Calculated properties

## tetragonal BaCaMn₂O₅ in No. 123
r2SCAN+U and HSE06 results
strongest infrared line: 522 cm-1
strongest infrared line's intensity: 3767 km/mol
total infrared intensity: 9609 km/mol
highest polar longitudinal frequency: 743 cm-1